DFT results

2H-Si₀.₅Ge₀.₅
functional: B3PW91
calculated bandgap energy: 1.42 eV
measured: Si0.5Ge0.5 (alloy, amorphous): optical gap 1.45 eV (film, hydrogenated a-Si,Ge:H, about 50 at.% Ge, glow discharge, Tauc plot)

Li₂TaAsO₆ (space group R3)
functional: PET-OMat-S (machine-learned potential)
bulk modulus B0: 152 GPa

Sn3Ge3N8 (space group R3)
functional: PET-OMat-S (machine-learned potential)
GH: 56.50 GPa
VRH Young's modulus: 146.8 GPa
single-crystal elastic constant C11: 203.5 GPa
single-crystal elastic constant C12: 72.49 GPa
single-crystal elastic constant C13: 72.51 GPa
single-crystal elastic constant C33: 263.2 GPa

LuSc₂AlN₄ (space group I4/mmm), under 6 GPa
functional: DFT (PBE)
average volume per atom: 11.1 Å^3/atom

TaNbS₃Se (space group P3m1)
functional: PBE+D3(BJ)
average volume per atom: 19.4 Å^3/atom

CuAu-I ordered In₀.₅Ga₀.₅As, +1.5% uniaxial strain parallel to [110]
functional: DFT (PBE)
strain energy Es: 0.931 meV atom⁻¹
uniaxial stress σ (positive in tension): 0.836 GPa

NbMo (space group Pm3̄m)
functional: SevenNet-0 (machine-learned potential)
enthalpy of formation: -0.22 eV/atom

Mg₂CdZn₃O₆ (space group Cm), -1.5% uniaxial strain parallel to [001]
functional: DFT (PBEsol)
remark: doubtful
static εr: 8.9

Ni₃Au₃Sn₂ (space group R3̄m), +3% (101̄0) biaxial strain
functional: r2SCAN meta-GGA
DOS within ~0.2 eV of EF: 0.435 states/eV per atom
strain energy Es: 6.381 meV atom⁻¹
average in-plane stress (tensile positive): 2.745 GPa

In₂AlN₃ (space group R3)
functional: HSE06@PBE
calculated minimum vertical band gap: 1.663 eV

CdSn5Se6 (space group Cmm2)
functional: r2SCAN meta-GGA
enthalpy of formation: -0.31 eV/atom

In4Te2SeS (space group P3m1)
functional: PET-MAD-S 1.6+D3(BJ) (machine-learned potential)
GH: 14.78 GPa
VRH Young's modulus: 37.72 GPa
single-crystal elastic constant C11: 62.20 GPa
single-crystal elastic constant C12: 21.75 GPa
single-crystal elastic constant C13: 13.82 GPa
single-crystal elastic constant C33: 38.77 GPa